First-principles data

PBEsol+D3 run on C28H12F4N4O2S2 (No. 2) (remark: doubtful: the gap is so narrow that the bands may be inverted) finished: effective mass of electrons = 2.40 m₀
rVV10 run on C16H10ZnN4O2 (P-1), at 6 GPa (remark: doubtful) finished: effective mass of electrons = 4.00 m₀